## bare Cu(111) surface relative to amorphous Ta$_2$O$_5$ with 4.7 OH nm⁻², initial uptake of tetrakis(tert-butoxo)hafnium with no inhibitor, precursor partial pressure 10 Pa
transition-state theory on r2SCAN+rVV10 (no better than guessing on published processes) results
remark: this method missed its lab check on sticking probabilities; first steps on ideal surfaces, not a film's selectivity; one patch of a glass that a learned potential made; the slab has a lower form; this approach missed its lab check on selectivity; uptake on Ta2O5 may be too high
decadic logarithm of the uptake rate ratio r(Cu(111))/r(Ta$_2$O$_5$) at 150 °C: 0.0
decadic logarithm of the uptake rate ratio r(Cu(111))/r(Ta$_2$O$_5$) at 250 °C: -1.0